Computed values

We ran RPBE on a (010)-oriented surface of In3P2As (Imm2) (6.4 Å slab) and found that its ionization potential (IP) is 4.9 eV.